When GaPrZn in P63/mmc, No. 194 is calculated with r2SCAN, the formation energy is -0.61 eV/atom. We ran r²SCAN+U on NaNi4O12P3 in Pnnm, No. 58 and found that its formation energy is -2.05 eV/atom.